Computed values

Within transition-state theory on PBEsol with r2SCAN+rVV10's prefactor, a single Cu adatom at a close-packed step on Cu(100) with 50% Sn in the edge row, at every other site (remark: the same calculation in r2SCAN+rVV10 missed its lab check on barriers; the adatom is metastable, as it's lower once it enters or rearranges the surface; the added element's arrangement is assumed) is found to have a rate per path of hopping along the step's foot (25 °C) of 250000 s⁻¹, a rate per path of hopping along the step's foot (100 °C) of 6.7e+06 s⁻¹, a rate per path of hopping along the step's foot (250 °C) of 2.9e+08 s⁻¹ and a rate per path of hopping along the step's foot (400 °C) of 2.3e+09 s⁻¹.